Pt9RhLa2 (space group Cmmm)
functional: r2SCAN
permittivity at 633 nm (ε1): -7.4
permittivity at 633 nm (ε2): 26

SrLaAu2 (space group P4/mmm)
functional: r2SCAN
states at Fermi level with spin-orbit coupling: 0.77 per eV per atom

C12H30I4N2 (space group C2/m)
functional: r2SCAN+rVV10
electron mass (at 2° from a): 3.3 m_e
electron mass (along b): 28 m_e

C12H23NO6 (space group P1)
functional: r2SCAN+rVV10
elastic constant (C24): -0.4 GPa
elastic constant (C25): 0.7 GPa
elastic constant (C26): 0.4 GPa
elastic constant (C34): -0.9 GPa
elastic constant (C35): -4.7 GPa
elastic constant (C36): -0.8 GPa

MoEuSr2O6 (space group C2/m)
functional: r2SCAN
energy of formation: -2.89 eV/atom

Pd3NiTi2HfAs4 (space group Pm)
functional: r2SCAN
energy of formation: -0.76 eV/atom

CoC2O4·2H2O (space group C2/c)
functional: r2SCAN+U+rVV10
elastic constant (C11): 22.0 GPa
elastic constant (C12): 13.8 GPa
elastic constant (C13): 16.9 GPa
elastic constant (C22): 178 GPa
elastic constant (C23): 33.5 GPa
elastic constant (C33): 109 GPa

Ta2Rh2Au (space group P4/mbm)
functional: r2SCAN
field gradient Vzz (Ta): 21.3 ×10²¹ V/m²
field gradient's asymmetry (Ta): 0.46
quadrupole coupling size (Ta): 1636 MHz
highest NQR line (Ta): 343 MHz
field gradient Vzz (Rh): 3.80 ×10²¹ V/m²
field gradient's asymmetry (Rh): 0.16

WVTe4 (space group Cm)
functional: r2SCAN+rVV10
elastic constant (C46): -16.4 GPa

Ni3Tb2Si5 (space group Ibam)
functional: r2SCAN
electrons per atom (filled shells, Tb 5d): 2.5
band centre from the Fermi level (filled shells, Tb 5d): -3.34 eV
electrons per atom (filled shells, Ni 3d): 8.9
band centre from the Fermi level (filled shells, Ni 3d): -2.82 eV
electrons per atom (filled shells, Si 3p): 2.9
band centre from the Fermi level (filled shells, Si 3p): -4.27 eV

MnCo3Na3O8 (space group R-3m)
functional: HSE06
calculated least direct gap: 3.71 eV

AlGa2ZnLa (space group I-4m2)
functional: r2SCAN
electrons per atom (filled shells, Ga 4s): 1.1
band centre from the Fermi level (filled shells, Ga 4s): -7.37 eV
electrons per atom (filled shells, Ga 4p): 2.5
band centre from the Fermi level (filled shells, Ga 4p): -3.27 eV
electrons per atom (filled shells, Al 3p): 2.1
band centre from the Fermi level (filled shells, Al 3p): -4.03 eV